Computed values

Within HSE06, the (110) surface of B1 barium selenide (outermost layer a half layer of BaSe, subsurface BaSe, from the bulk band edges) is found to have an E_vac − E_CBM of 2.1 eV. Experimentally, BaSe (cubic, Fm-3m) has an electron affinity of 0.95 eV (298 K). The (110) surface of Na2VO(P2O7) (P21/c) (ending in O over O and O, from the bulk band edges) was studied in HSE06, where its E_vac − E_CBM equals 4.2 eV. The (131) surface of α-FeP4 (P21/c) (ending in 7 P over 5 P, from the bulk band edges) was studied in r2SCAN, where its E_vac − E_CBM equals 4.2 eV. The (01-1) surface of gamma-CuMoO4 (P-1) (ending in 3 O over 3 Mo, from the bulk band edges) was studied in r2SCAN, where its E_vac − E_CBM equals 6.4 eV. The (100) surface of monoclinic GaAlO3 (C2/m) (ending in O over AlO, from the bulk band edges) was studied in HSE06, where its E_vac − E_CBM equals 2.7 eV. Within HSE06, the (011) surface of C16H14FeN6S4 (P-1) (ending in S over C, H, HS, H, N, C, C2H, H, N and C4H, from the bulk band edges) is found to have an E_vac − E_CBM of 3.5 eV. The (101) surface of La2Mn2O3Se2 (I4/mmm) (ending in MnO over La, from the bulk band edges) was studied in HSE06, where its E_vac − E_CBM equals 1.3 eV. The (001) surface of KGdGeS4 (No. 4) (outermost layer K, subsurface S, from the bulk band edges) was studied in r²SCAN+rVV10, where its E_vac − E_CBM equals 1.7 eV. Within r²SCAN+rVV10, the (110) surface of vacancy-ordered double perovskite potassium hexabromoplatinate(IV) (outermost layer 2 Br, subsurface K2PtBr2, from the bulk band edges) is found to have an E_vac − E_CBM of 5.7 eV. The (10-10) surface of 6H-silicon carbide (No. 186) (outermost layer a half layer of SiC, subsurface SiC, from the bulk band edges) was studied in r2SCAN, where its E_vac − E_CBM equals 3.5 eV. As measured, SiC (6H, P63mc) has an electron affinity of 3.7 eV (300 K). The (111) surface of Ca3SnS4 (No. 123) (outermost layer a half layer of SnS, subsurface CaS, from the bulk band edges) was studied in HSE06, where its E_vac − E_CBM equals 2.7 eV. Within HSE06, the (011) surface of Ba2ZnAs2 (No. 72) (outermost layer As, subsurface Ba, from the bulk band edges) is found to have an E_vac − E_CBM of 2.5 eV. Within r²SCAN+rVV10, the (103) surface of BaMn2Bi2 (No. 139) (outermost layer Mn, subsurface Bi, from the bulk band edges) is found to have an E_vac − E_CBM of 3.4 eV. Within HSE06, the (101) surface of Ga2SbP (No. 122) (outermost layer Sb, subsurface Ga, from the bulk band edges) is found to have an E_vac − E_CBM of 3.1 eV. The (11-1) surface of Be2Si2As3P (C2) (ending in SiAs over BeAs, from the bulk band edges) was studied in r2SCAN, where its E_vac − E_CBM equals 4.2 eV. The (010) surface of Rb2AgVS4 (No. 70) (outermost layer 2 S, subsurface Rb2AgV, from the bulk band edges) was studied in HSE06, where its E_vac − E_CBM equals 3.3 eV. The (11-1) surface of CuAlSeS (Cc) (ending in S over Al, from the bulk band edges) was studied in r2SCAN, where its E_vac − E_CBM equals 3.5 eV. The (01-12) surface of LiTaF6 (lithium hexafluorotantalate) (No. 148) (outermost layer F, subsurface 2 F, from the bulk band edges) was studied in HSE06, where its E_vac − E_CBM equals 3.5 eV. Within HSE06, the (111) surface of NiS6F2 (No. 12) (outermost layer S, subsurface S, S (out of SF), S (out of SF) and S, from the bulk band edges) is found to have an E_vac − E_CBM of 3.2 eV. The (100) surface of NaErCl4 (P2/c) (ending in half a plane of Na over Cl, from the bulk band edges) was studied in r²SCAN+rVV10 (remark: 4f levels left out), where its E_vac − E_CBM equals 1.6 eV. The (001) surface of Rb2UO4 (rubidium uranate) (No. 139) (outermost layer Rb, subsurface O, from the bulk band edges) was studied in r2SCAN, where its E_vac − E_CBM equals 1.6 eV. The (111) surface of TlMoO2(PO4) (Fddd) (ending in O over O and TlO, from the bulk band edges) was studied in HSE06, where its E_vac − E_CBM equals 4.5 eV. Within HSE06, the (100) surface of double perovskite Sr2CoNbO6 (No. 225) (outermost layer CoNbO4, subsurface Sr2O2, from the bulk band edges) is found to have an E_vac − E_CBM of 3.3 eV. The (011) surface of NiPS3 (nickel phosphorus trisulfide) (No. 12) (outermost layer S, subsurface S, NiP and S, from the bulk band edges) was studied in HSE06, where its E_vac − E_CBM equals 3.9 eV.